PbBe2Ge2 (P4/nmm); WC (remark: doubtful: it includes the strain energy of another functional's geometry); heat of formation 0.26 eV per atom
tantalum vanadium chromium nitride (Ta4VCr2N7) (C2/m); MACE-MPA-0 (machine-learned potential); heat of formation -0.85 eV per atom
Fe-Co-Pt compound Fe2CoPt (P4mm); MACE-MPA-0 (machine-learned potential); heat of formation -0.10 eV per atom
Ba3ZrTi2S9 (P4mm); rSCAN (remark: doubtful: it includes the strain energy of another functional's geometry); heat of formation -1.95 eV per atom
niobium phosphide (Nb5P6) (P6_3/mcm); PBEsol; heat of formation -0.75 eV per atom
RbIF2 (R-3m); PBEsol; heat of formation -1.88 eV per atom
strontium hafnium tin oxide (Sr2HfSnO6) (Fm-3m); LDA (remark: doubtful: it includes the strain energy of another functional's geometry); heat of formation -3.23 eV per atom
Ti2NCl (P-6m2); r2SCAN (remark: doubtful: it includes the strain energy of another functional's geometry); heat of formation -1.19 eV per atom
sodium tantalum niobium sulfide (Na2TaNbS6) (Fm-3m); revPBE (remark: doubtful: it includes the strain energy of another functional's geometry); heat of formation -0.80 eV per atom
TaMo (Pm-3m); AM05; heat of formation -0.19 eV per atom
magnesium cadmium zinc telluride (MgCd2Zn2Te5) (C2/m); MACE-MPA-0 (machine-learned potential); heat of formation -0.35 eV per atom
PbHgTe2 (R-3m); WC (remark: doubtful: it includes the strain energy of another functional's geometry); heat of formation -0.18 eV per atom
CuNiSn (I4/mmm); PBE; heat of formation -0.11 eV per atom
Zn2HgTe3 (Imm2); PET-OMat-S (machine-learned potential); heat of formation -0.36 eV per atom
LaTaO4 (P-4m2); BLYP (remark: doubtful: it includes the strain energy of another functional's geometry); heat of formation -3.04 eV per atom
SnSiO4 (F-43m); SevenNet-0 (machine-learned potential); heat of formation -2.04 eV per atom
B4N3P (P3m1); PBEsol; heat of formation -0.70 eV per atom
Na2TaNbO6 (R-3); PBEsol; heat of formation -2.63 eV per atom
yttrium gallium aluminum nitride (Y2Ga3AlN6) (Cm); PBEsol; heat of formation -0.97 eV per atom
GeSe (F-43m); LDA; heat of formation 0.12 eV per atom [observed: GeSe (Pnma): formation enthalpy = -50.3 kJ/mol (298.15 K, fluorine combustion calorimetry)]
iridium palladium germanide (IrPdGe2) (Pmc2_1); r2SCAN; heat of formation -0.43 eV per atom
Cr2WMoSr4O12 (I4/mmm); LDA (remark: not the ground state); heat of formation -2.88 eV per atom
Cd2SeTe (R3m); MACE-MPA-0+D3(BJ) (machine-learned potential); heat of formation -0.45 eV per atom
Ti-Cu-Al compound Ti2CuAl2 (R3m); PET-OMat-S (machine-learned potential); heat of formation -0.07 eV per atom
lutetium yttrium titanium oxide (LuYTi2O6) (P4/mmm); PBEsol (remark: doubtful: it includes the strain energy of another functional's geometry); heat of formation -3.13 eV per atom
titanium niobium oxide (Ti3NbO8) (P2/m); PBE; heat of formation -2.90 eV per atom
L10 FeNi (P4/mmm), started as Cmmm; PBEsol; heat of formation -0.05 eV per atom
SnHfSrBaO6 (I-4); SevenNet-l3i5 (machine-learned potential); heat of formation -2.80 eV per atom
zinc sulfide (ZnS) (P6_3mc), started as P63mc (form 1); WC (remark: doubtful: the k-mesh, or the interpolation on it, may be too coarse); heat of formation -0.83 eV per atom [observed: ZnS (phase not stated): formation enthalpy = -205.3 kJ/mol (298 K)]
RhCo3 (R-3m); PBEsol; heat of formation 0.09 eV per atom
W2Ta2CN3 (P3m1); optB88-vdW (remark: doubtful: it includes the strain energy of another functional's geometry); heat of formation -0.59 eV per atom
AlBN2 (Pmma); revTPSS (remark: doubtful: it includes the strain energy of another functional's geometry); heat of formation -0.75 eV per atom